DFT results

La2InTe in #74 by MACE-MPA-0 (machine-learned potential) => transverse speed of sound in a polycrystal 1.573 km/s, elastic Debye temperature 160.3 K
CoPdAs in #129 by r2SCAN-L => density of states within about 0.2 eV of the Fermi level 0.215 states/eV per atom
MgCoFe2B in #123 by PET-OMat-S (machine-learned potential) => lowest optical phonon at the zone centre (negative if imaginary) 64.56 cm⁻¹
CaYZn2Ga2 in #164 by DFT-r2SCAN => lattice constant a 4.398 Å, lattice constant c 7.459 Å, density 5.306 g/cm³, mean distance to the nearest neighbour 2.742 Å, shortest distance from Y to its first shell of neighbours 3.047 Å, longest distance from Y to its first shell of neighbours 3.055 Å
InSe3 in #63 by rev-vdW-DF2 => density of states within about 0.2 eV of the Fermi level 0.439 states/eV per atom
Ag2O3 in #43 by DFT-HSE06 => longest distance from Ag to its first shell of neighbours 2.041 Å
HfTi2C2 in #156 by DFT-PBEsol => energy of formation -0.75 eV/atom
Ga2AlAs2P in P3m1 by DFT-HSE06 => volume 22.0 Å³/atom